Simulation summary

HSEsol gives rhombohedral MgHg3Te4 (R3m) a calculated E_g (direct) of 0.292 eV. r2SCAN meta-GGA gives the (100) surface plane of tetragonal K2CdSnS4 (I-4) (10.9-Å-thick slab) an ionization potential (IP) of 6.04 eV. DFT-LDA predicts that a neutral Sb-on-P antisite in B4PAsSb2 (I-42m) (40-atom cell, from the pure elements) has an E_f of 1.50 eV. HISS gives rhombohedral Y3Pd2 (R-3) a D(E) averaged from about 0.4 eV below to about 0.4 eV above E_F of 0.778 states/eV per atom. AM05 predicts that cubic MnCo2Ge (Fm-3m) has a D(E) averaged from about 0.4 eV below to about 0.4 eV above E_F of 0.442 states/eV per atom, a spin polarisation in the vicinity of the Fermi level of 54.02 % and a max. atomic spin moment m_s of 2.997 μB. Measurements on it find an ordered moment of 3.61 μB (for Mn, spin moment, neutron scattering). GGA-PBEsol gives a film with its surfaces parallel to the (001) planes of ZrAg4 (~14 Å thick ({110} of the parent cubic lattice), outermost Ag replaced by Cu) a mean nearest-neighbour (NN) spacing of 2.691 angstrom, a z_max − z_min of the atomic positions of 12.38 angstrom and a substituent–host nearest-neighbor distance in the film of 2.535 angstrom. r2SCAN+rVV10 predicts that antimony at the zirconium position (Sb_{Zr}) (next to 6 S) in trigonal Zr3S3Se2Te (P3m1) (substitution level 1/12) has a ΔE_sub of 4.74 eV. HSE12 gives the (010) surface of InAl4As3Sb2 (Cm) (6.3 Å film) (remark: doubtful: it includes the strain energy of another functional's geometry) a surface energy γ of 0.71 J m-2. r2SCAN+D3(BJ) predicts that monoclinic strontium orthosilicate (P21/m) (remark: doubtful: it includes the strain energy of another functional's geometry) has a ΔE_f of -3.31 eV/atom. In experiments on Sr2SiO4 (phase not stated), the formation enthalpy is -2304.5 kJ/mol (298 K). r2SCAN+rVV10 predicts that bismuth at the tellurium position (Bi_{Te}) in orthorhombic K2HgTe2 (Ibam) (substitution level 1/12) has a net spin magnetic moment per cell of 1 μB and a max. atomic spin moment m_s of 0.388 μB. GGA-PBEsol gives La2AgAs2S (C2/m) a volume per atom of 24.3 Å^3/atom. GGA-PBEsol gives tetragonal InGa2Sn (P4/nmm) an a-axis lattice constant of 4.914 angstrom and a lattice parameter c of 7.394 angstrom.